Computed values

1. SiH4* → SiH3* + H* on Si-terminated IrSi(011) (b < a < c) with 8.9 Cl nm⁻² preadsorbed, slab cell with a surface area of 1.57 nm²: rev-vdW-DF2 breaking Si-H bond distance at the TS 1.67 Å, magnitude of the imaginary frequency at the transition state in the rigid-slab approximation 128 1/cm, net charge on the adsorbate at the saddle point (Bader partitioning) 0.18 e, ZPE correction to the forward barrier 0.02 eV